Relaxed structures from a DFT study of Ag on Zn's site next to Ga on Zn's site in ZnO (P63mc)

They can include metastable forms and reference structures, such as a clean host or a free molecule. Learned potentials proposed many of the starting structures, and made any amorphous part.

A periodic cell (AgGaO150Zn148, charge +1, net moment 1 μB), relaxed in HSE06:
300
Lattice="16.2469 0 0 -8.1234 14.0702 0 0 0 15.663" pbc="T T T"
Zn 0.003 1.877 0.001
Zn 6.494 1.882 0.007
Zn 9.749 1.879 0.01
Zn 13 1.876 0.006
Zn 8.121 4.696 0
Zn 11.376 4.692 0.003
Zn -4.882 10.316 -0.002
Zn -1.629 10.314 0.003
Zn -6.505 13.133 -0.001
Zn -3.256 13.132 0.004
Zn -0.008 13.137 -0.001
Zn 3.237 13.129 0.018
Zn 6.492 13.133 0.003
O -0.001 1.874 1.984
O 3.25 1.875 1.98
O 6.502 1.876 1.991
O 9.747 1.873 1.992
O 12.996 1.873 1.987
O -1.624 4.688 1.982
O 1.626 4.69 1.979
O 4.873 4.693 1.98
O 8.123 4.692 1.983
O 11.375 4.688 1.985
O -3.249 7.502 1.981
O 0.001 7.504 1.979
O 3.247 7.511 1.98
O 6.496 7.508 1.979
O 9.745 7.505 1.979
O -4.879 10.318 1.981
O -1.626 10.322 1.988
O 1.623 10.331 1.979
O 4.87 10.324 1.98
O 8.118 10.319 1.982
O -6.503 13.132 1.983
O -3.249 13.131 1.989
O -0.001 13.134 1.983
O 3.24 13.13 1.994
O 6.491 13.132 1.984
Zn 1.627 0.938 2.606
Zn 4.872 0.939 2.607
Zn 8.122 0.936 2.622
Zn 11.374 0.941 2.614
Zn 14.624 0.938 2.611
Zn 0.002 3.753 2.605
Zn 3.25 3.752 2.603
Zn 6.497 3.757 2.606
Zn 9.747 3.757 2.605
Zn 13 3.753 2.609
Zn -1.624 6.565 2.603
Zn 1.625 6.565 2.602
Zn 4.872 6.569 2.601
Zn 8.121 6.57 2.605
Zn 11.371 6.568 2.602
Zn -3.254 9.378 2.599
Zn 0.001 9.378 2.599
Zn 3.245 9.384 2.604
Zn 6.495 9.381 2.606
Zn 9.744 9.38 2.604
Zn -4.878 12.192 2.605
Zn -1.625 12.195 2.617
Zn 1.613 12.197 2.628
Zn 4.872 12.193 2.615
Zn 8.12 12.194 2.606
O 1.629 0.937 4.592
O 4.876 0.937 4.594
O 8.126 0.933 4.616
O 11.379 0.941 4.601
O 14.624 0.937 4.6
O 3.252 3.75 4.589
O 0.003 3.751 4.591
O 6.5 3.755 4.592
O 9.749 3.756 4.591
O 13.001 3.75 4.595
O -1.623 6.564 4.589
O 1.626 6.565 4.588
O 4.873 6.569 4.587
O 8.121 6.568 4.59
O 11.371 6.567 4.587
O -3.255 9.376 4.584
O 0.003 9.375 4.585
O 3.247 9.385 4.593
O 6.493 9.383 4.594
O 9.744 9.38 4.589
O -4.877 12.191 4.591
O -1.62 12.195 4.611
O 1.612 12.201 4.62
O 4.872 12.194 4.602
O 8.12 12.194 4.593
Zn 0.007 1.878 5.212
Zn 3.251 1.877 5.216
Zn 6.492 1.883 5.211
Zn 9.755 1.886 5.207
Zn 13.006 1.881 5.219
Zn -1.62 4.691 5.213
Zn 1.628 4.689 5.211
Zn 4.872 4.694 5.209
Zn 8.123 4.695 5.213
Zn 11.376 4.694 5.209
Zn -3.25 7.5 5.208
Zn 0.001 7.499 5.211
Zn 3.248 7.504 5.208
Zn 6.497 7.504 5.212
Zn 9.747 7.504 5.211
Zn -4.876 10.314 5.211
Zn -1.628 10.303 5.198
Zn 1.619 10.311 5.214
Zn 4.872 10.315 5.219
Zn 8.123 10.317 5.211
Zn -6.5 13.132 5.21
Zn -3.258 13.132 5.211
Zn 3.25 13.135 5.207
Zn 6.502 13.132 5.216
Zn -0.011 13.135 5.253
O 0.009 1.875 7.2
O 3.258 1.872 7.205
O 6.497 1.885 7.202
O 9.777 1.889 7.202
O 13.004 1.876 7.217
O -1.618 4.686 7.202
O 1.631 4.686 7.198
O 4.872 4.696 7.196
O 8.128 4.691 7.202
O 11.383 4.692 7.195
O -3.247 7.492 7.193
O 0.003 7.496 7.199
O 3.248 7.507 7.195
O 6.497 7.507 7.2
O 9.747 7.503 7.198
O -4.875 10.313 7.198
O -1.629 10.287 7.184
O 1.617 10.317 7.205
O 4.869 10.327 7.216
O 8.121 10.317 7.199
O -6.505 13.132 7.197
O -3.26 13.129 7.201
O 3.256 13.142 7.203
O 6.495 13.131 7.213
O -0.015 13.138 7.28
Zn 1.633 0.936 7.822
Zn 4.879 0.934 7.825
Zn 11.385 0.943 7.796
Zn 14.639 0.942 7.819
Zn 8.136 0.99 7.801
Zn 0.009 3.752 7.82
Zn 3.255 3.751 7.822
Zn 6.496 3.768 7.821
Zn 9.758 3.773 7.823
Zn 13.004 3.762 7.821
Zn -1.623 6.562 7.821
Zn 1.629 6.56 7.819
Zn 4.872 6.57 7.82
Zn 8.123 6.57 7.822
Zn 11.372 6.569 7.818
Zn -3.26 9.362 7.823
Zn -0.005 9.365 7.821
Zn 3.243 9.374 7.823
Zn 6.501 9.378 7.82
Zn 9.746 9.377 7.822
Zn -1.668 12.146 7.798
Zn -4.887 12.186 7.82
Zn 1.638 12.185 7.806
Zn 4.877 12.196 7.799
Zn 8.127 12.189 7.818
O 11.4 0.837 9.849
O 1.634 0.933 9.811
O 4.9 0.921 9.819
O 14.635 0.937 9.81
O 8.192 1.198 9.787
O 0.006 3.747 9.808
O 3.257 3.745 9.811
O 12.999 3.736 9.814
O 6.491 3.798 9.806
O 9.787 3.791 9.81
O -1.62 6.555 9.811
O 1.631 6.556 9.807
O 4.872 6.58 9.806
O 8.12 6.576 9.809
O 11.366 6.565 9.805
O -3.288 9.324 9.806
O 0.013 9.37 9.812
O 3.255 9.372 9.809
O 6.486 9.398 9.809
O 9.734 9.377 9.808
O -1.828 11.999 9.785
O -4.926 12.178 9.806
O 1.839 12.171 9.79
O 8.099 12.19 9.808
O 4.82 12.254 9.849
Ag -0.27 13.276 10.317
Zn 0.021 1.88 10.436
Zn 3.26 1.871 10.433
Zn 6.473 1.946 10.449
Zn 13.046 1.887 10.448
Zn -1.613 4.683 10.435
Zn 1.632 4.682 10.434
Zn 4.863 4.713 10.438
Zn 8.134 4.702 10.431
Zn 11.4 4.715 10.449
Zn -3.255 7.468 10.445
Zn 0.01 7.484 10.435
Zn 3.247 7.498 10.437
Zn 6.497 7.511 10.431
Zn 9.747 7.505 10.435
Zn -4.883 10.303 10.434
Zn 1.628 10.303 10.433
Zn 4.865 10.299 10.437
Zn 8.122 10.314 10.438
Zn -6.524 13.131 10.439
Zn -3.327 13.115 10.449
Ga 3.266 13.125 10.425
Zn 9.826 1.958 10.478
Zn -1.655 10.189 10.47
Zn 6.526 13.151 10.451
O 3.244 13.138 12.304
O 0.003 1.874 12.42
O 3.253 1.873 12.419
O 6.493 1.892 12.426
O 9.767 1.881 12.441
O 13 1.868 12.422
O -1.622 4.683 12.42
O 1.627 4.688 12.419
O 4.871 4.699 12.423
O 8.128 4.69 12.42
O 11.381 4.688 12.432
O -3.249 7.493 12.429
O 0.002 7.501 12.42
O 3.245 7.511 12.422
O 6.494 7.511 12.417
O 9.747 7.503 12.421
O -4.878 10.315 12.422
O -1.63 10.299 12.443
O 1.618 10.329 12.415
O 4.862 10.33 12.415
O 8.115 10.322 12.423
O -6.512 13.132 12.424
O -3.268 13.13 12.427
O 6.487 13.137 12.426
O -0.043 13.16 12.46
Zn 1.63 0.939 13.05
Zn 0.006 3.752 13.05
Zn 3.251 3.75 13.047
Zn -1.621 6.56 13.05
Zn 1.626 6.561 13.048
Zn 4.87 6.574 13.05
Zn 8.119 6.571 13.044
Zn 6.493 9.381 13.047
Zn 9.741 9.378 13.047
Zn 1.592 12.191 13.021
Zn 4.874 0.938 13.054
Zn 14.636 0.944 13.062
Zn 8.116 0.984 13.066
Zn 11.384 0.958 13.069
Zn 6.494 3.773 13.056
Zn 9.751 3.774 13.066
Zn 13.005 3.755 13.057
Zn 11.368 6.568 13.057
Zn -3.267 9.365 13.062
Zn 0.001 9.369 13.059
Zn 3.241 9.379 13.051
Zn -4.894 12.187 13.056
Zn -1.668 12.17 13.061
Zn 4.888 12.185 13.057
Zn 8.12 12.192 13.057
O 1.625 0.937 15.033
O 4.878 0.936 15.037
O 8.125 0.945 15.04
O 11.373 0.927 15.032
O 14.62 0.937 15.039
O 0.001 3.75 15.033
O 12.997 3.746 15.037
O 3.25 3.751 15.031
O 6.498 3.755 15.037
O 9.749 3.751 15.044
O -1.624 6.564 15.033
O 1.625 6.567 15.032
O 4.87 6.572 15.033
O 8.119 6.568 15.029
O 11.37 6.565 15.038
O -3.254 9.378 15.042
O 0.001 9.384 15.04
O 3.242 9.39 15.031
O 6.489 9.387 15.03
O 9.741 9.381 15.031
O -4.88 12.194 15.038
O -1.628 12.193 15.038
O 1.622 12.21 14.994
O 4.856 12.204 15.022
O 8.113 12.196 15.037
Zn 3.25 1.877 15.659
Zn -1.622 4.689 15.661
Zn 1.626 4.69 15.657
Zn 4.87 4.695 15.658
Zn -3.249 7.499 15.661
Zn 0 7.502 15.659
Zn 3.245 7.509 15.658
Zn 6.496 7.508 15.657
Zn 9.744 7.505 15.658
Zn 1.621 10.331 15.657
Zn 4.868 10.32 15.661
Zn 8.118 10.317 15.661

A periodic cell (AgGaO150Zn148, charge +1, net moment 1 μB), relaxed in HSE06:
300
Lattice="16.2469 0 0 -8.1234 14.0702 0 0 0 15.663" pbc="T T T"
Zn 0.003 1.881 0.003
Zn 6.485 1.894 0.028
Zn 9.769 1.893 0.037
Zn 13.003 1.88 0.012
Zn -1.624 4.694 -0.001
Zn 4.871 4.696 0.001
Zn 8.126 4.694 0.006
Zn 11.379 4.699 0.006
Zn 3.251 7.502 0.001
Zn 6.501 7.505 -0.001
Zn -1.62 10.314 0.012
Zn 1.633 10.307 0.017
Zn 4.878 10.318 0.006
Zn 8.128 10.317 -0.001
Zn -3.254 13.141 0.014
Zn 0.018 13.144 0
Zn 3.272 13.139 0.048
Zn 6.507 13.135 0.009
O -0.004 1.876 1.987
O 3.244 1.879 1.978
O 6.496 1.882 2.007
O 9.759 1.879 2.014
O 12.997 1.875 1.994
O -1.627 4.689 1.983
O 1.622 4.691 1.98
O 4.873 4.692 1.985
O 8.126 4.69 1.99
O 11.373 4.689 1.99
O -3.249 7.502 1.974
O 0 7.502 1.976
O 3.25 7.505 1.985
O 6.499 7.505 1.984
O 9.748 7.503 1.98
O -4.876 10.317 1.969
O -1.623 10.316 1.992
O 1.63 10.315 1.995
O 4.876 10.321 1.988
O 8.123 10.318 1.983
O -6.502 13.134 1.978
O -3.252 13.135 1.994
O 0.008 13.133 1.992
O 3.26 13.136 2.019
O 6.497 13.133 1.99
Zn 1.623 0.939 2.605
Zn 4.866 0.945 2.608
Zn 8.124 0.94 2.614
Zn 11.38 0.943 2.64
Zn 14.624 0.939 2.617
Zn -0.001 3.754 2.607
Zn 3.247 3.754 2.606
Zn 6.497 3.761 2.618
Zn 9.749 3.76 2.625
Zn 12.999 3.754 2.615
Zn -1.625 6.567 2.603
Zn 1.624 6.566 2.605
Zn 4.875 6.567 2.609
Zn 8.125 6.568 2.609
Zn 11.374 6.568 2.605
Zn -3.256 9.376 2.596
Zn 0.004 9.373 2.605
Zn 3.255 9.376 2.617
Zn 6.501 9.378 2.611
Zn 9.749 9.379 2.602
Zn -4.881 12.189 2.597
Zn -1.622 12.196 2.603
Zn 1.626 12.191 2.616
Zn 4.885 12.189 2.63
Zn 8.126 12.193 2.608
O 1.62 0.938 4.591
O 4.866 0.947 4.59
O 8.122 0.935 4.607
O 11.372 0.938 4.626
O 14.618 0.936 4.606
O 9.745 3.747 4.612
O 12.995 3.748 4.603
O -0.003 3.752 4.594
O 3.245 3.753 4.592
O 6.497 3.753 4.603
O -1.627 6.564 4.59
O 1.623 6.564 4.591
O 4.874 6.564 4.595
O 8.122 6.563 4.595
O 11.369 6.56 4.592
O -3.262 9.37 4.579
O 0.006 9.371 4.588
O 3.253 9.378 4.603
O 6.497 9.377 4.598
O 9.744 9.375 4.588
O -4.889 12.186 4.58
O -1.629 12.191 4.595
O 1.627 12.188 4.604
O 4.877 12.189 4.615
O 8.118 12.192 4.595
Zn 0.001 1.878 5.215
Zn 3.241 1.88 5.217
Zn 6.49 1.876 5.213
Zn 9.741 1.876 5.23
Zn 13 1.879 5.231
Zn -1.625 4.691 5.216
Zn 1.622 4.69 5.215
Zn 4.868 4.689 5.218
Zn 8.119 4.691 5.224
Zn 11.371 4.69 5.221
Zn -3.254 7.498 5.212
Zn -0.002 7.497 5.216
Zn 3.248 7.497 5.216
Zn 6.498 7.499 5.217
Zn 9.746 7.502 5.214
Zn -4.879 10.314 5.209
Zn -1.631 10.298 5.178
Zn 1.624 10.308 5.217
Zn 4.876 10.309 5.228
Zn 8.124 10.314 5.213
Zn -6.503 13.132 5.211
Zn -3.269 13.136 5.178
Zn 0 13.126 5.205
Zn 3.249 13.125 5.217
Zn 6.503 13.132 5.225
O -0.007 1.877 7.204
O 3.238 1.88 7.204
O 6.492 1.868 7.206
O 9.741 1.857 7.234
O 12.986 1.87 7.23
O -1.632 4.686 7.206
O 1.62 4.689 7.202
O 4.87 4.686 7.205
O 8.12 4.681 7.213
O 11.364 4.68 7.211
O -3.257 7.491 7.199
O -0.003 7.497 7.205
O 3.248 7.498 7.203
O 6.498 7.5 7.205
O 9.744 7.498 7.202
O -4.879 10.314 7.196
O -1.632 10.279 7.161
O 1.622 10.311 7.208
O 4.873 10.319 7.225
O 8.121 10.314 7.202
O -6.513 13.134 7.198
O -3.286 13.145 7.159
O 0.001 13.112 7.206
O 3.252 13.128 7.215
O 6.492 13.129 7.221
Zn -1.666 12.169 7.697
Zn 1.619 0.937 7.823
Zn 4.859 0.934 7.816
Zn 8.102 0.914 7.807
Zn 11.369 0.929 7.805
Zn 14.627 0.939 7.826
Zn 6.491 3.747 7.825
Zn 9.741 3.748 7.829
Zn -0.003 3.754 7.824
Zn 3.243 3.753 7.827
Zn 12.994 3.757 7.827
Zn -1.63 6.564 7.823
Zn 1.622 6.562 7.825
Zn 4.873 6.561 7.824
Zn 8.122 6.561 7.827
Zn 11.366 6.56 7.824
Zn -3.259 9.368 7.812
Zn -0.008 9.373 7.814
Zn 3.245 9.368 7.826
Zn 6.505 9.371 7.824
Zn 9.746 9.373 7.821
Zn -4.887 12.191 7.812
Zn 1.624 12.181 7.82
Zn 4.875 12.189 7.805
Zn 8.125 12.186 7.821
O -1.822 12.108 9.646
O 1.61 0.938 9.812
O 4.855 0.938 9.809
O 14.614 0.937 9.816
O 8.09 0.996 9.807
O 9.751 3.717 9.823
O 12.983 3.732 9.819
O -0.01 3.754 9.812
O 3.241 3.756 9.815
O 6.492 3.758 9.815
O -1.628 6.565 9.812
O 1.618 6.57 9.813
O 4.879 6.565 9.811
O 8.123 6.556 9.815
O 11.364 6.55 9.812
O -3.269 9.357 9.803
O 0.004 9.4 9.811
O 3.266 9.359 9.814
O 6.495 9.387 9.814
O 9.74 9.37 9.809
O -4.927 12.184 9.8
O 1.844 12.152 9.806
O 8.1 12.186 9.811
O 11.368 0.819 9.862
O 4.825 12.245 9.856
Zn -0.001 1.886 10.439
Zn 3.229 1.882 10.437
Zn -1.632 4.69 10.436
Zn 1.615 4.693 10.437
Zn 4.865 4.695 10.438
Zn 8.122 4.684 10.44
Zn 11.366 4.686 10.445
Zn -3.26 7.488 10.436
Zn -0.005 7.508 10.432
Zn 3.252 7.484 10.439
Zn 6.501 7.5 10.436
Zn 9.746 7.498 10.438
Zn -4.885 10.312 10.428
Zn -1.653 10.29 10.414
Zn 1.645 10.283 10.445
Zn 4.875 10.29 10.443
Zn 8.128 10.311 10.441
Zn -6.525 13.135 10.437
Zn -3.323 13.134 10.419
Ga 3.271 13.107 10.44
Zn 6.442 1.905 10.459
Zn 9.734 1.87 10.467
Zn 13.016 1.881 10.452
Zn 6.529 13.15 10.454
Ag -0.236 13.097 10.596
O 3.277 13.133 12.319
O -0.002 1.88 12.423
O 3.252 1.877 12.423
O 6.502 1.886 12.438
O 9.762 1.882 12.434
O 12.996 1.87 12.426
O -1.627 4.692 12.421
O 1.621 4.694 12.422
O 4.872 4.693 12.423
O 8.127 4.688 12.425
O 11.379 4.694 12.427
O -3.244 7.515 12.421
O 0 7.519 12.418
O 3.25 7.504 12.424
O 6.5 7.506 12.421
O 9.751 7.505 12.423
O -4.867 10.324 12.416
O 1.64 10.33 12.428
O 4.875 10.325 12.421
O 8.126 10.321 12.425
O -1.61 10.356 12.403
O -6.495 13.137 12.422
O -3.23 13.134 12.409
O 6.506 13.139 12.429
O 0.072 13.189 12.69
Zn 3.246 3.756 13.049
Zn -1.621 6.571 13.045
Zn 1.621 6.569 13.048
Zn 8.126 6.569 13.05
Zn -3.238 9.393 13.038
Zn 0.001 9.391 13.048
Zn 9.756 9.382 13.046
Zn -4.867 12.199 13.043
Zn 1.625 0.943 13.05
Zn 4.873 0.94 13.056
Zn 14.632 0.946 13.065
Zn 8.127 1.025 13.141
Zn 11.379 0.958 13.072
Zn 0 3.758 13.051
Zn 6.493 3.77 13.061
Zn 9.755 3.773 13.063
Zn 13.001 3.759 13.057
Zn 4.876 6.567 13.052
Zn 11.379 6.575 13.05
Zn 3.258 9.367 13.059
Zn 6.508 9.376 13.053
Zn -1.631 12.207 13.108
Zn 1.677 12.168 13.112
Zn 4.917 12.179 13.066
Zn 8.138 12.192 13.057
O 1.623 0.941 15.033
O 4.877 0.942 15.039
O 11.377 0.929 15.036
O 14.621 0.939 15.042
O 12.997 3.75 15.038
O -0.002 3.754 15.034
O 3.249 3.756 15.033
O 6.499 3.76 15.042
O 9.755 3.755 15.043
O -1.622 6.568 15.028
O 1.626 6.57 15.031
O 4.876 6.57 15.035
O 8.125 6.567 15.034
O 11.376 6.569 15.033
O -3.239 9.387 15.023
O 0.006 9.389 15.031
O 3.256 9.381 15.038
O 6.499 9.384 15.034
O 9.751 9.383 15.029
O -4.868 12.201 15.027
O 4.875 12.201 15.03
O 8.124 12.195 15.037
O 8.131 0.973 15.108
O -1.621 12.199 15.073
O 1.663 12.193 15.076
Zn -4.869 10.321 15.648
Zn 3.246 1.882 15.658
Zn 1.624 4.694 15.658
Zn -3.246 7.509 15.652
Zn 0.001 7.506 15.655
Zn 9.75 7.507 15.658
Zn -6.496 13.135 15.657

A periodic cell (AgGaO150Zn148), relaxed in HSE06:
300
Lattice="16.2469 0 0 -8.1234 14.0702 0 0 0 15.663" pbc="T T T"
Zn 0.002 1.878 0.005
Zn 6.488 1.887 0.003
Zn 9.758 1.884 0.011
Zn 12.999 1.876 0.005
Zn -1.624 4.69 0.002
Zn 1.624 4.691 -0.001
Zn 11.375 4.692 0.001
Zn 3.25 7.5 0.001
Zn -1.629 10.305 0.004
Zn 1.629 10.305 0.012
Zn 4.874 10.317 0.003
Zn 8.124 10.315 0.001
Zn -3.263 13.135 0
Zn 3.263 13.134 0.035
Zn 6.502 13.134 0.008
O 0.005 13.13 1.948
O -0.003 1.876 1.989
O 3.241 1.88 1.975
O 6.493 1.883 1.988
O 9.76 1.88 1.993
O 13.001 1.876 1.987
O -1.625 4.688 1.986
O 1.623 4.69 1.984
O 4.871 4.693 1.979
O 8.125 4.693 1.977
O 11.376 4.689 1.985
O -3.25 7.499 1.98
O 0 7.498 1.979
O 3.25 7.504 1.986
O 6.499 7.506 1.983
O 9.747 7.503 1.981
O -4.879 10.315 1.974
O -1.626 10.307 1.989
O 1.629 10.311 1.994
O 4.876 10.32 1.986
O 8.121 10.318 1.986
O -6.505 13.133 1.982
O -3.259 13.134 1.985
O 3.26 13.134 2.009
O 6.497 13.132 1.99
Zn 1.626 0.938 2.608
Zn 4.867 0.942 2.595
Zn 8.122 0.93 2.58
Zn 11.378 0.943 2.62
Zn 14.623 0.938 2.617
Zn 0.001 3.753 2.611
Zn 3.249 3.753 2.606
Zn 6.499 3.758 2.603
Zn 9.747 3.758 2.607
Zn 12.998 3.753 2.613
Zn -1.625 6.566 2.608
Zn 1.624 6.566 2.609
Zn 4.875 6.565 2.608
Zn 8.124 6.566 2.608
Zn 11.372 6.567 2.607
Zn -3.256 9.377 2.6
Zn 0 9.373 2.604
Zn 3.253 9.378 2.615
Zn 6.5 9.378 2.613
Zn 9.749 9.378 2.607
Zn -4.879 12.19 2.6
Zn -1.619 12.198 2.575
Zn 1.614 12.196 2.594
Zn 4.881 12.189 2.625
Zn 8.125 12.193 2.612
O 1.624 0.938 4.593
O 4.865 0.944 4.575
O 8.124 0.937 4.574
O 11.381 0.941 4.601
O 14.622 0.938 4.605
O 0 3.753 4.597
O 3.248 3.754 4.591
O 6.499 3.761 4.585
O 9.747 3.757 4.59
O 12.998 3.75 4.6
O -1.625 6.565 4.593
O 1.624 6.566 4.594
O 4.874 6.567 4.593
O 8.123 6.566 4.593
O 11.372 6.565 4.592
O -3.259 9.375 4.581
O 0.004 9.373 4.585
O 3.255 9.38 4.601
O 6.498 9.38 4.6
O 9.747 9.378 4.592
O -4.883 12.188 4.581
O -1.625 12.194 4.568
O 1.624 12.194 4.586
O 4.881 12.189 4.609
O 8.122 12.194 4.598
Zn 0.005 1.878 5.218
Zn 3.25 1.877 5.218
Zn 6.493 1.877 5.189
Zn 9.744 1.879 5.199
Zn 13 1.879 5.229
Zn -1.624 4.693 5.219
Zn 1.627 4.691 5.218
Zn 4.874 4.689 5.217
Zn 8.121 4.69 5.221
Zn 11.371 4.691 5.218
Zn -3.251 7.505 5.217
Zn -0.001 7.503 5.22
Zn 3.249 7.501 5.219
Zn 6.5 7.5 5.219
Zn 9.749 7.503 5.218
Zn -4.873 10.318 5.218
Zn -1.628 10.315 5.186
Zn 1.621 10.316 5.208
Zn 4.876 10.312 5.23
Zn 8.127 10.316 5.218
Zn -6.494 13.132 5.217
Zn -3.254 13.134 5.185
Zn -0.007 13.132 5.202
Zn 3.247 13.13 5.2
Zn 6.504 13.133 5.226
O 0 1.878 7.205
O 3.243 1.881 7.202
O 6.48 1.883 7.164
O 9.77 1.879 7.182
O 12.997 1.875 7.224
O -1.626 4.689 7.207
O 1.625 4.692 7.204
O 4.872 4.692 7.2
O 8.124 4.685 7.206
O 11.373 4.69 7.203
O -3.251 7.499 7.199
O 0 7.501 7.206
O 3.25 7.505 7.203
O 6.5 7.504 7.206
O 9.747 7.503 7.203
O -4.873 10.319 7.202
O -1.625 10.294 7.16
O 1.622 10.314 7.195
O 4.875 10.323 7.225
O 8.125 10.316 7.205
O -6.503 13.134 7.201
O -3.271 13.146 7.158
O 0 13.128 7.191
O 3.263 13.138 7.192
O 6.499 13.131 7.219
Zn 1.629 0.937 7.827
Zn 4.876 0.935 7.817
Zn 8.113 0.949 7.797
Zn 11.367 0.937 7.795
Zn 14.631 0.941 7.827
Zn 6.496 3.741 7.83
Zn 9.747 3.747 7.83
Zn 0.003 3.755 7.825
Zn 3.251 3.753 7.828
Zn 12.995 3.761 7.826
Zn -1.627 6.569 7.827
Zn 1.625 6.567 7.828
Zn 4.874 6.563 7.827
Zn 8.125 6.56 7.829
Zn 11.373 6.567 7.826
Zn -3.244 9.383 7.829
Zn -0.01 9.384 7.818
Zn 3.24 9.378 7.83
Zn 6.506 9.375 7.828
Zn 9.755 9.379 7.828
Zn -4.865 12.198 7.829
Zn -1.649 12.183 7.784
Zn 1.621 12.196 7.796
Zn 4.874 12.197 7.805
Zn 8.134 12.189 7.825
O 8.128 1.19 9.709
O -1.882 12.042 9.692
O 11.39 0.827 9.849
O 1.615 0.942 9.815
O 4.861 0.943 9.806
O 14.624 0.942 9.817
O 12.995 3.735 9.818
O -0.004 3.754 9.812
O 3.24 3.757 9.815
O 6.478 3.79 9.81
O 9.782 3.771 9.814
O -1.623 6.558 9.815
O 1.621 6.566 9.815
O 4.875 6.574 9.812
O 8.124 6.567 9.814
O 11.369 6.56 9.811
O -3.278 9.331 9.809
O 0.008 9.385 9.811
O 3.268 9.356 9.815
O 6.495 9.392 9.816
O 9.742 9.376 9.813
O 1.928 12.114 9.753
O -4.933 12.191 9.809
O 8.105 12.189 9.813
O 4.849 12.251 9.854
Zn 0.007 1.887 10.442
Zn 3.247 1.879 10.435
Zn 6.485 1.894 10.43
Zn 9.735 1.899 10.448
Zn 13.02 1.883 10.449
Zn -1.624 4.688 10.439
Zn 1.62 4.692 10.439
Zn 4.863 4.701 10.439
Zn 8.126 4.679 10.424
Zn 11.384 4.702 10.449
Zn -3.255 7.484 10.444
Zn -0.002 7.507 10.436
Zn 3.249 7.489 10.441
Zn 6.501 7.502 10.434
Zn 9.75 7.502 10.436
Zn -4.868 10.32 10.425
Zn -1.65 10.29 10.438
Zn 1.634 10.291 10.442
Zn 4.87 10.297 10.438
Zn 8.131 10.314 10.441
Zn -6.517 13.138 10.441
Zn -3.285 13.13 10.431
Ga 3.287 13.118 10.431
Ag -0.088 13.124 10.503
Zn 6.538 13.155 10.456
O 3.268 13.128 12.31
O -0.003 1.878 12.427
O 3.247 1.877 12.424
O 6.495 1.887 12.425
O 9.76 1.878 12.426
O 12.996 1.867 12.425
O -1.625 4.685 12.425
O 1.621 4.691 12.425
O 4.868 4.696 12.427
O 8.127 4.689 12.417
O 11.38 4.689 12.433
O -3.25 7.494 12.431
O 0.001 7.507 12.423
O 3.25 7.501 12.427
O 6.497 7.507 12.421
O 9.748 7.502 12.424
O -4.877 10.316 12.419
O -1.629 10.309 12.428
O 1.638 10.313 12.425
O 4.873 10.324 12.419
O 8.12 10.32 12.427
O -6.511 13.136 12.428
O -3.261 13.131 12.425
O 6.499 13.138 12.432
O 0.011 13.135 12.781
Zn 4.879 0.935 13.043
Zn 3.248 3.752 13.047
Zn 6.495 3.759 13.044
Zn -1.622 6.565 13.049
Zn 8.123 6.564 13.043
Zn -3.255 9.375 13.046
Zn -0.003 9.385 13.049
Zn 9.75 9.378 13.045
Zn -4.881 12.192 13.044
Zn 1.627 0.941 13.05
Zn 14.63 0.945 13.064
Zn 8.115 0.97 13.083
Zn 11.368 0.952 13.058
Zn 0.002 3.755 13.054
Zn 9.748 3.76 13.051
Zn 13 3.753 13.056
Zn 1.623 6.566 13.05
Zn 4.876 6.566 13.052
Zn 11.37 6.567 13.054
Zn 3.254 9.368 13.057
Zn 6.502 9.376 13.051
Zn -1.65 12.182 13.076
Zn 1.632 12.165 13.085
Zn 4.902 12.181 13.061
Zn 8.129 12.19 13.06
O 1.619 0.939 15.035
O 4.87 0.941 15.033
O 11.379 0.926 15.027
O 14.622 0.937 15.043
O 12.999 3.747 15.039
O -0.001 3.751 15.039
O 3.246 3.755 15.033
O 6.495 3.762 15.031
O 9.755 3.756 15.035
O -1.624 6.561 15.035
O 1.626 6.565 15.035
O 4.875 6.57 15.037
O 8.122 6.567 15.03
O 11.37 6.564 15.038
O -3.255 9.371 15.033
O 0.005 9.378 15.036
O 3.257 9.375 15.038
O 6.496 9.383 15.035
O 9.744 9.379 15.031
O -4.886 12.193 15.031
O 4.875 12.198 15.027
O 8.117 12.192 15.041
O 8.127 0.976 15.083
O -1.654 12.176 15.079
O 1.672 12.178 15.07
Zn 0.001 13.132 15.59
Zn 3.247 1.878 15.653
Zn 4.871 4.693 15.657
Zn 8.123 4.69 15.654
Zn -3.25 7.5 15.658
Zn 0 7.502 15.658
Zn 6.5 7.504 15.661
Zn 9.746 7.504 15.658
Zn -4.875 10.317 15.652
Zn -6.502 13.134 15.66
